Calculated properties

Q: What does r2SCAN give for MoAs2 (space group C2/m) (+2.25% shear strain between [001] and [010])?
A: The density of states within about 0.2 eV of the Fermi level is 0.325 states/eV per atom, the energy relative to the unstrained cell is 2.007 meV/atom and the shear stress is 1.699 GPa.

Q: What does PBEsol+U+SOC give for Lu$_{2}$PdAg (space group P4/mmm, tetragonal) (on the lattice of Y2PdAg)?
A: The density of states within about 0.2 eV of the Fermi level is 0.663 states/eV per atom.